Computed values

GGA-PBEsol run on As2Se3, freestanding sheet, -0.8% uniaxial strain along the shortest lattice vector finished: transverse strain in the plane = 0.197 %